First-principles data

Task: estimate the DFT (r2SCAN) result for tetragonal Be3O4Zn in I-42m.
Answer: total magnetic moment per atom 0.0 Bohr magnetons per atom

Q: What does DFT (r2SCAN) give for trigonal B8C8Li7 in P-3m1?
A: The total magnetic moment per atom is 0.0 Bohr magnetons per atom.

Q: What does DFT (r2SCAN) give for monoclinic AgB2LiS6Sr2 in P2_1/c?
A: The total magnetic moment per atom is 0.0 Bohr magnetons per atom.

Q: What does hybrid DFT (HSE06) give for monoclinic GeIr2P2Si in Pm?
A: The total magnetic moment per atom is 0.0 Bohr magnetons per atom.